According to r2SCAN, orthorhombic TaNi<sub>3</sub>(010) surface (terminated by a half-occupied layer of Ni over TaNi) has an outer atoms move out from slab middle (Ni) of -0.21 Å.